Simulation summary

[SevenNet-l3i5 (machine-learned potential)] PbGeCSi in R3m: G_VRH = 18.49 GPa, E_Hill = 51.37 GPa, elastic stiffness coefficient c11 = 193.4 GPa, elastic stiffness coefficient c12 = 68.88 GPa, elastic stiffness coefficient c13 = 34.43 GPa, elastic stiffness coefficient c33 = 92.66 GPa
[PET-OMat-S (machine-learned potential)] Cd3S2Se in P3m1, at 3 GPa: G_VRH = 15.54 GPa, E_Hill = 43.11 GPa, elastic stiffness coefficient c11 = 89.64 GPa, elastic stiffness coefficient c12 = 52.69 GPa, elastic stiffness coefficient c13 = 47.98 GPa, elastic stiffness coefficient c33 = 96.16 GPa
[r2SCAN] Ca2SiN2Cl2 in C2/m, under 2 GPa pressure: G_VRH = 20.69 GPa, E_Hill = 55.35 GPa
[PBEsol] InAlAsSb in Pmm2, using the GaAlAsSb cell parameters: G_VRH = 25.25 GPa, E_Hill = 68.82 GPa